DFT results

With DFT (PBEsol), we obtain for O_N in an amorphous-HfO$_2$ stack between TaN(001) electrodes carrying 4.8×10¹⁴ additional O per cm² (0.9 angstrom from the electrode's outer atomic plane at interface no. 1, bonding partners 1 Hf and 5 Ta, 8.0×10¹³ per square centimetre) (remark: one site in one model) a Bader charge of the O atom of -1.28 e.
Calculations on O on N's site in a stack of monoclinic HfO2(010) between TiN(001) electrodes with 3.7 more O per nm² (in the electrode's outer plane at interface 1, at a site bonded to 5 Ti, 9.4×10¹³ per cm²) with DFT (PBEsol) (remark: one site in one model) yield a Bader charge of the O atom of -1.32 e.
Calculations on O substituting for N in a stack of amorphous Ta$_2$O$_5$ sandwiched between TiN(001) electrodes (depth in electrode 4.2 Å (from interface 1), coordination 6 Ti, sheet density 8.6×10¹³ cm⁻²) with HSE06 hybrid DFT (remark: one site in one model) yield a Bader charge of the O atom of -1.49 e.
With r2SCAN meta-GGA, we obtain for O on Si's site in FeSi-type RuSi (space group P213) a Bader charge of the O atom in charge state 0 of -0.87 e.
Calculations on interstitial O in a stack of orthorhombic Hf0.5Zr0.5O2 between TiN(111) electrodes with 5.6 more O per nm² (embedded 2.6 Å in the electrode at interface 1, 6.3×10¹³ cm⁻²) with HSE06 hybrid DFT (remark: one site in one model; run without spin) yield a Bader charge of the O atom of -1.24 e.
With r²SCAN+rVV10, we obtain for O at the Sb position (OSb) in InSb-I (remark: this charge state isn't settled) a Bader charge of the O atom in charge state +1 of -1.24 e.
Calculations on interstitial O in a stack of monoclinic HfO$_2$(001) sandwiched between TaC(001) electrodes (embedded 3.9 Å in the electrode at interface 2, 7.5×10¹³ cm⁻²) with LAK (remark: one site in one model) yield a Bader charge of the O atom of -1.34 e.
Calculations on O_i in an Ru(0001)/a-HfO$_2$/Ru(0001) stack (embedded 3.5 Å in the electrode at interface 1, 10.5×10¹³ cm⁻²) with DFT (PBEsol) (remark: one site in one model) yield a Bader charge of the O atom of -0.94 e.
With r²SCAN+rVV10, we obtain for a neutral O atom on N's site in bare GaN(10-10) (1.32 nm² supercell) (remark: the dopant has lost some of that site's bonds; the reference has a trapped carrier, so it depends on that one's depth) a Bader charge of the O atom (in the third atomic layer) of -1.35 e.
With DFT (PBEsol), we obtain for interstitial O in a stack of amorphous Al2O3 between TiN(001) electrodes (2.5 Å inside the electrode from interface 1, 8.6×10¹³ per cm²) (remark: one site in one model; the defect moves or rebonds away from this site) a Bader charge of the O atom of -1.28 e.
With LAK, we obtain for interstitial O in a stack of amorphous HfO2 and amorphous SiO2 between TiN(001) electrodes with 1.7 more O per nm² (3.2 Å inside the electrode from interface 1 (with the amorphous HfO2), 8.6×10¹³ per cm²) (remark: one site in one model) a Bader charge of the O atom of -1.17 e.
With HSE06 hybrid DFT, we obtain for Cr on W's site beside O on Se's site in free-standing monolayer 2H-WSe2 (remark: such sites, shapes and spins missed their lab check) an atomic charge of O by Bader partitioning, total charge -2 of -1.18 e.
With DFT (PBEsol), we obtain for interstitial oxygen in an m-HfO$_2$(010) stack contacted on both sides by Pt(111) electrodes (embedded 2.9 Å in the electrode at interface 1, 9.4×10¹³ cm⁻²) (remark: one site in one model) a Bader charge of the O atom of -0.78 e.
With LAK, we obtain for interstitial O in a stack of monoclinic HfO2(010) between Mo(110) electrodes with 5.6 more O per nm² (embedded 3.3 Å in the electrode at interface 1, 9.4×10¹³ cm⁻²) (remark: one site in one model) a Bader charge of the O atom of -1.31 e.
With r2SCAN meta-GGA, we obtain for O at the N position (ON) in scandium aluminum nitride ScAl$_7$N$_8$ (space group Cm) (chemically ordered alloy, host site 2a with 3 Al/1 Sc coordination, d$_{avg}$ = 1.92 Å) a Bader charge of the O atom in charge state +1 of -1.71 e.
Calculations on O in an interstitial position ($\mathrm{O_{i}}$) in cristobalite-like GeSe$_2$ (space group I-42d) with r²SCAN+rVV10 (remark: the guest may have taken a host atom's site) yield a Bader charge of the O atom in charge state 0 of -1.23 e.
Calculations on O in an interstitial position ($\mathrm{O_{i}}$) in wurtzite GaN with r2SCAN meta-GGA yield a Bader charge of the O atom in charge state +1 of -0.86 e, a Bader charge of the O atom in charge state 0 of -0.95 e and a Bader charge of the O atom in charge state -2 of -1.40 e.